DFT results

| Compound | Functional | Remark | (0/+1) defect level above the top of the valence band [eV] | (0/+1) defect level below the bottom of the conduction band [eV] | (+1/0) charge transition level relative to the vacuum level [eV] | (-1/0) defect level above the top of the valence band [eV] | (-1/0) defect level below the bottom of the conduction band [eV] | (0/-1) charge transition level relative to the vacuum level [eV] |
|---|---|---|---|---|---|---|---|---|
| an adatom of N on free-standing monolayer InSe | hybrid DFT (HSE06) | the same atoms are lower as another defect; such values missed their lab check | 0.42 | 1.85 | -6.02 | 2.11 | 0.16 | -4.33 |